FeTaTe4 (P2/m, No. 10) was studied in DFT-LDA, where its net magnetic moment equals 0.11 μB/atom.
Fe2AsBr (P-6m2, No. 187) was studied in r2SCAN+rVV10, where its net magnetic moment equals 1.36 μB/atom.
Co7Ge4 (P-6m2, No. 187) (+1.5% biaxial strain in the (0001) plane, other dimensions held) was studied in DFT-LDA, where its net magnetic moment equals 0.22 μB/atom.
Within GGA-PBE, CaCu5-type NdPt5 is found to have a net magnetic moment of 0.53 μB/atom.
Within PBE+U, RbMnSn3O8 (Cm) is found to have a net magnetic moment of 0.31 μB/atom.
cubic AlV2O4 (started as Fd-3m) was studied in r²SCAN, where its net magnetic moment equals 0.71 μB/atom.
CaMn2P2 (P-3m1, No. 164) (spins alternating (11-20) planes) was studied in GGA-PBEsol, where its net magnetic moment equals 0.00 μB/atom.
Within DFT-LDA, Fe3HgC (Pm-3m) is found to have a net magnetic moment of 0.83 μB/atom.
As measured, MnPtSn (F-43m) has a saturation moment per atom of 1.17 μB (ground state). Within GGA-PBEsol, MnPtSn (P4_2/mmc, No. 131) is found to have a net magnetic moment of 1.41 μB/atom.
Na2Fe2O3F2 (C2/m, No. 12) was studied in r²SCAN, where its net magnetic moment equals 0.00 μB/atom.
Within optB86b-vdW, Ru2Co (Fmmm) is found to have a net magnetic moment of 0.85 μB/atom.
Within GGA-PBE, LaMnAu2 (P4/mmm, No. 123) (+2% biaxial strain in the (001) plane, other dimensions held) is found to have a net magnetic moment of 1.03 μB/atom.
Rb2KFe2F7 (I4/mmm, No. 139) was studied in r²SCAN, where its net magnetic moment equals 0.00 μB/atom.
Within GGA-PBEsol, MnFeNi6 (P4/mmm, No. 123) (at 2.5 GPa) is found to have a net magnetic moment of 1.19 μB/atom.
Within GGA-PBE, ZrCo3Si7 (R-3c, No. 167) is found to have a net magnetic moment of 0.00 μB/atom.
Within GGA-PBE, Fe9Co7 (Pm-3m, No. 221) (-2.4% uniaxial strain along [110]) is found to have a net magnetic moment of 2.29 μB/atom.
Within HSE, a 2D form of CrNbSe4 (remark: doubtful: the run may have ended in a false, metastable or unconverged electronic or spin state) is found to have a net magnetic moment of 0.48 μB/atom.
Within GGA-PBEsol, HgCoO2 (R3m, No. 160) (remark: not the ground state) is found to have a net magnetic moment of 0.17 μB/atom.
Within r²SCAN, WMoCo6 (P-6m2, No. 187) (at 20 GPa) is found to have a net magnetic moment of 0.29 μB/atom.
MnFePd3Ni3 (P-4m2, No. 115) was studied in GGA-PBEsol (remark: doubtful), where its net magnetic moment equals 1.21 μB/atom.
Within GGA-PBEsol, cubic Mn2O3 is found to have a net magnetic moment of 1.60 μB/atom.
Within DFT-LDA, Mo3VS4Se4 (P3m1) (+0.5% biaxial strain in the (0001) plane) is found to have a net magnetic moment of 0.03 μB/atom.
Within GGA-PBEsol, Bi2ScFeO6 (R3, No. 146) (+3% biaxial strain in the (11-20) plane, other dimensions held) is found to have a net magnetic moment of 0.50 μB/atom.
Within GGA-PBEsol, CoCu (R-3m) is found to have a net magnetic moment of 0.78 μB/atom.